First-principles data

crystal & space group & theory & remark & energy relative to the composition-weighted average of Sr2ZnAsBi and Sr2ZnSbBi in their Cmc21 forms [meV atom⁻¹] \\
\hline
Sr4Zn2SbAsBi2 & Cm & DFT (PBEsol) & doubtful: the cell and its end members may not have kept one structure & 10.85 \\